Computed values

Calculations on CsI$_2$Li [Immm] with PBEsol yield a static relative permittivity of 7.2.